Computed values

compound, space group, case, method, remark, result
Al2GeSe, No. 122, -, PET-OMAD-S+D3(BJ) (machine-learned potential), -, elastic stiffness c44 35.81 GPa; ν_VRH 0.302; polycrystalline longitudinal sound velocity 5.167 km s⁻¹; isotropic aggregate VS 2.752 km s⁻¹; Debye temperature from elastic constants 322.0 K
melilite-type Ba2MgGe2O7, -, "boron dopant on a germanium site, substituted fraction x = 1/4", hybrid DFT (HSE06), -, calculated widest band gap in the vicinity of the Fermi level 2.882 eV; calculated electronic gap between occupied and empty levels 2.159 eV; total magnetic moment per cell 1 μ_B; largest local spin magnetic moment μ_spin 0.637 μ_B
MgZnSe2, Pmn21, -, DFT (LDA), -, average high-frequency dielectric constant 6.010; mean long-wavelength refractive index 2.452
Sc2Se, No. 164, -, hybrid DFT (HSE06), -, D(E) averaged from about 0.4 eV below to about 0.4 eV above EF 0.860 states/eV per atom
V3Cr3Ge2, No. 155, "(10-10)-oriented surface, film 9.4 angstroms in thickness", PET-OMat-S (machine-learned potential), -, surface energy σ 2.43 J/m2
NbV3O8, No. 6, -, DFT-PBEsol, -, lattice constant a 5.993 Å; b lattice parameter 3.855 Å; c-axis length 8.579 Å
Fe2PdNi, No. 139, "(100)-oriented surface, film 3.6 angstroms in thickness", rMS-RPBEl, doubtful: it includes the strain energy of another functional's geometry, surface energy σ 1.99 J/m2
ordered InP0.5Sb0.5, -, "(110) thin film, around 9 Å in thickness", DFT-PBEsol, -, lattice constant a 7.556 Å; b lattice parameter 7.556 Å; mean nearest-neighbour distance 2.602 Å; thickness excluding van der Waals radii 7.232 Å